r²SCAN predicts that a free-standing (100) nanofilm (thickness 1.1 nm) of cubic Mo (space group Im-3m, #229) (7 atomic layers, with 10.1 N atoms/nm² adsorbed in an ordered layer on the top face, 300 K, current along [001]) (remark: not checked against measurements; magnetic here, unlike the bulk, perhaps spuriously; another spin state competes; for the clean film: functionals differ widely on its moments) has a ballistic conductance normalized to the clean-film value in the same crystallographic direction of 0.931.
PBEsol on rescaled r2SCAN geometries gives a free-standing (111) nanofilm (thickness 0.62 nm) of cubic NiSi2 (space group Fm-3m, #225) (6 atomic layers, both faces Si-terminated and cut 0.78 Å above the next Ni layer, with 8 Cl atoms/nm² adsorbed in an ordered layer on the top face, 300 K, current along [10-1]) (remark: not checked against measurements; for the clean film: a slightly lower magnetic state may exist) a ballistic conductance normalized to the clean-film value in the same crystallographic direction of 1.04.
r²SCAN gives a free-standing (001) nanofilm (thickness 0.59 nm) of tetragonal NbAs (space group I41md, #109) (4 atomic layers, unlike faces with the top one Nb-terminated, with 8.3 Cl atoms/nm² adsorbed in an ordered layer on the top face, 300 K, current along the less conductive in-plane <100> axis) (remark: not checked against measurements; for the clean film: magnetic here, unlike the bulk, perhaps spuriously) a ballistic conductance normalized to the clean-film value in the same crystallographic direction of 0.794.
r²SCAN gives a free-standing (100) nanofilm (thickness 0.66 nm) of cubic CoSi (space group P213, #198) (12 atomic layers, both faces Co/Si-terminated and cut 0.87 Å above the next Co/Si layer, with 5.2 O atoms/nm² adsorbed in an ordered layer on the top face, 300 K, current along the less conductive in-plane <100> axis) (remark: not checked against measurements; magnetic here, unlike the bulk, perhaps spuriously; for the clean film: functionals differ widely on its moments) a ballistic conductance normalized to the clean-film value in the same crystallographic direction of 0.558.